1. In0.9375Ga0.0625P/In0.6875Al0.3125As on InP(001): HSE06 + spin-orbit coupling conduction-band edge of the second layer above that of the first layer -0.038 eV, valence-band edge of the first layer above that of the second layer -0.324 eV, calculated band gap of the first layer 1.365 eV, calculated band gap of the second layer 1.003 eV
2. AuSn on AlGaN2(0001): r²SCAN with HSE06 band edges (remark: this method failed its lab check) Schottky barrier height for electrons 1.97 eV, Schottky barrier height for holes 2.22 eV
3. PtSb(10-11) grown on In2Se3(10-10): r²SCAN+rVV10 smallest cross-interface atomic separation 2.51 Å, interfacial dipole shift -0.15 eV
4. interface between LaOs2 and Ge(001): r2SCAN meta-GGA interfacial energy -1.05 J/m2
5. CuTe(001)/B(10-11) stack: r²SCAN+rVV10 with HSE06 band edges (remark: this method failed a lab check: a barrier's change between two metals on one substrate) Schottky barrier height for electrons 1.73 eV, Schottky barrier height for holes 0.32 eV
6. interface between NiSi and Si(110), with S segregation: r²SCAN with HSE06 band edges (remark: this method failed its lab check) Schottky barrier height for electrons 0.33 eV, Schottky barrier height for holes 0.79 eV
7. CuAl(001) grown on In(101): r²SCAN+rVV10 ideal work of separation 2.07 J/m2, smallest cross-interface atomic separation 2.58 Å, work function difference (film minus the substrate) 0.51 eV
8. junction between Ge0.84375Si0.15625 and Ge0.65625Si0.34375 on a (001) Ge substrate: HSE06 + spin-orbit coupling conduction-band edge of the second layer above that of the first layer -0.209 eV, valence-band edge of the first layer above that of the second layer 0.103 eV, calculated band gap of the first layer 0.844 eV, calculated band gap of the second layer 0.737 eV
9. junction between In0.125Ga0.875As0.625P0.375 and AlP0.25As0.75 on a (001) GaAs substrate: HSE06 + spin-orbit coupling conduction-band edge of the second layer above that of the first layer -0.088 eV, valence-band edge of the first layer above that of the second layer 0.543 eV, calculated band gap of the first layer 1.486 eV, calculated band gap of the second layer 1.941 eV
10. Pm-3m Ni3Ge(100) on Fdd2 TiP2S6(110): r²SCAN+rVV10 with HSE06 band edges (remark: this method failed a lab check: a barrier's change between two metals on one substrate) Schottky barrier height for electrons 0.97 eV, Schottky barrier height for holes 1.36 eV
11. BL CrPS3: r²SCAN+rVV10 out-of-plane interlayer stiffness 54.9 GPa/nm, interfacial shear stiffness 12.4 GPa/nm, vertical distance between the layers' facing surface atoms 3.277 Å
12. SrSn(010) grown on PtSb(10-10): r²SCAN+rVV10 ideal work of separation 1.07 J/m2, smallest cross-interface atomic separation 3.05 Å, work function difference (film minus the substrate) -2.55 eV